Calculated properties

[PBEsol] tetragonal Zr3Al2 (space group P4/mbm, #127), at 10 GPa: near-Fermi-level density of states (DOS, window half-width ≈ 0.2 eV) = 0.885 states/eV per atom